Computed values

1. ordered Hf0.5Zr0.5O2 (space group #7), nitrogen on the oxygen site, O site, 2 Hf + 2 Zr neighbours at a mean 2.19 Å, net moment 0 μB at charge +7 and 1 μB at charge +6, metastable form at charge +6: DD-r2SCAN (remark: it has rearranged away from the named sites; one charge is never the lowest (negative U); an unsure charge correction; a lower structure may be missing; such values missed their lab check) relaxation energy (charge +7, from the geometry of charge +6) 1.23 eV, Huang Rhys factor (charge +7, from the geometry of charge +6) 31, effective phonon energy (charge +7, along the +7/+6 configuration coordinate) 35 meV, relaxation energy (charge +6, from the geometry of charge +7) 1.06 eV, Huang Rhys factor (charge +6, from the geometry of charge +7) 26, effective phonon energy (charge +6, along the +7/+6 configuration coordinate) 34 meV
2. alpha-quartz GeO2 (space group #152), nitrogen on the oxygen site, M_tot = 1 μ_B at q = +2, M_tot = 2 μ_B at q = +1, metastable state at q = +1: r²SCAN (remark: it has rearranged away from the named sites; the same atoms are lower as another defect; a lower electronic state was found; such values missed their lab check) relaxation energy (charge +2, from the geometry of charge +1) 1.60 eV, Huang Rhys factor (charge +2, from the geometry of charge +1) 71, effective phonon energy (charge +2, along the +2/+1 configuration coordinate) 19 meV, relaxation energy (charge +1, from the geometry of charge +2) 1.74 eV, Huang Rhys factor (charge +1, from the geometry of charge +2) 96, effective phonon energy (charge +1, along the +2/+1 configuration coordinate) 16 meV
3. GaInO4Zn (space group #10), aluminum on the gallium site neighboring a vacancy on the gallium sublattice, ordered cation arrangement, net magnetization 1 μB (q = -2), 0 μB (q = -3), local-minimum rather than ground-state structure for q = -3: DD-r2SCAN (remark: such values missed their lab check) relaxation energy (charge -2, from the geometry of charge -3) 1.19 eV, Huang Rhys factor (charge -2, from the geometry of charge -3) 46, effective phonon energy (charge -2, along the -2/-3 configuration coordinate) 22 meV, relaxation energy (charge -3, from the geometry of charge -2) 1.46 eV, Huang Rhys factor (charge -3, from the geometry of charge -2) 56, effective phonon energy (charge -3, along the -2/-3 configuration coordinate) 23 meV
4. beta-Ga2O3 (space group C2/m), Hf on Ga's site next to a vacancy of Ga, on the Ga site with 4 O neighbours at a mean 1.84 Å and the Ga site with 4 O neighbours at a mean 1.84 Å, net spin 2 μB at charge +2 and 1 μB at charge +1: HISS (remark: one charge is never the lowest (negative U); the pair isn't bound at some charges; such values missed their lab check) relaxation energy (charge +2, from the geometry of charge +1) 1.72 eV, relaxation energy (charge +1, from the geometry of charge +2) 2.75 eV
5. cubic GaP, iridium on the gallium site, μ_tot(q = +1) = 1 μB, μ_tot(q = 0) = 0 μB: HSE (remark: the spin is unsure; such values missed their lab check) relaxation energy (charge +1, from the geometry of charge 0) 0.25 eV, Huang Rhys factor (charge +1, from the geometry of charge 0) 26, effective phonon energy (charge +1, along the +1/0 configuration coordinate) 9 meV, relaxation energy (charge 0, from the geometry of charge +1) 0.25 eV, Huang Rhys factor (charge 0, from the geometry of charge +1) 17, effective phonon energy (charge 0, along the +1/0 configuration coordinate) 13 meV
6. c-In2O3, hafnium on the indium site neighboring a vacancy on the oxygen sublattice, at the In site with 6 O neighbors (average distance 2.19 Å), spin moment 0 μB in the +3 charge state and 1 μB in the +2 charge state: r²SCAN (remark: the pair isn't bound at some charges; such values missed their lab check) relaxation energy (charge +3, from the geometry of charge +2) 0.55 eV, Huang Rhys factor (charge +3, from the geometry of charge +2) 19, effective phonon energy (charge +3, along the +3/+2 configuration coordinate) 21 meV, effective phonon energy (charge +2, along the +3/+2 configuration coordinate) 13 meV
7. rutile SnO2 (space group P42/mnm), Hg on Sn's site, net spin 1 μB at charge +1 and 2 μB at charge 0: DD-r2SCAN (remark: such values missed their lab check) relaxation energy (charge +1, from the geometry of charge 0) 0.83 eV, Huang Rhys factor (charge +1, from the geometry of charge 0) 16, effective phonon energy (charge +1, along the +1/0 configuration coordinate) 46 meV, relaxation energy (charge 0, from the geometry of charge +1) 1.02 eV, Huang Rhys factor (charge 0, from the geometry of charge +1) 20, effective phonon energy (charge 0, along the +1/0 configuration coordinate) 46 meV
8. C (space group Fd-3m), Ge on C's site next to Mg on C's site, net spin 1 μB at charge +1 and 0 μB at charge 0: HISS (remark: it has rearranged away from the named sites; such values missed their lab check) relaxation energy (charge +1, from the geometry of charge 0) 0.22 eV, Huang Rhys factor (charge +1, from the geometry of charge 0) 4.5, effective phonon energy (charge +1, along the +1/0 configuration coordinate) 49 meV, relaxation energy (charge 0, from the geometry of charge +1) 0.34 eV, Huang Rhys factor (charge 0, from the geometry of charge +1) 5.9, effective phonon energy (charge 0, along the +1/0 configuration coordinate) 58 meV
9. cubic O3Y2, copper on the yttrium site, Y site with 6 O ligands, mean bond length 2.28 Å, net spin moment 2 μB when the charge is 0 and 1 μB when it is -1, metastable geometry at charge 0: DD-r2SCAN (remark: such values missed their lab check) relaxation energy (charge 0, from the geometry of charge -1) 1.22 eV, Huang Rhys factor (charge 0, from the geometry of charge -1) 33, effective phonon energy (charge 0, along the 0/-1 configuration coordinate) 32 meV, relaxation energy (charge -1, from the geometry of charge 0) 1.33 eV, Huang Rhys factor (charge -1, from the geometry of charge 0) 34, effective phonon energy (charge -1, along the 0/-1 configuration coordinate) 35 meV
10. zinc-blende Si0.5Ge0.5, gold on the silicon site, alloy with ordered site occupancy, spin-only moment 2 μ_B at charge state +1, 1 μ_B at charge state 0: HISS (remark: the spin is unsure; such values missed their lab check) relaxation energy (charge +1, from the geometry of charge 0) 0.16 eV, Huang Rhys factor (charge +1, from the geometry of charge 0) 15, effective phonon energy (charge +1, along the +1/0 configuration coordinate) 10 meV, relaxation energy (charge 0, from the geometry of charge +1) 0.05 eV, Huang Rhys factor (charge 0, from the geometry of charge +1) 4.6, effective phonon energy (charge 0, along the +1/0 configuration coordinate) 11 meV
11. wurtzite GaN, boron on the gallium site neighboring iron on the gallium site, μ_tot(q = +1) = 4 μB, μ_tot(q = 0) = 5 μB: r²SCAN (remark: may be a broken-symmetry spin state; from an extrapolated curve; such values missed their lab check) relaxation energy (charge +1, from the geometry of charge 0) 0.55 eV, Huang Rhys factor (charge +1, from the geometry of charge 0) 15
12. monoclinic O2Zr, strontium on the zirconium site, M_tot = 0 μ_B at q = 0, M_tot = 1 μ_B at q = -1, metastable state at q = -1: DD-r2SCAN (remark: one charge is never the lowest (negative U); from an extrapolated curve; such values missed their lab check) relaxation energy (charge 0, from the geometry of charge -1) 3.02 eV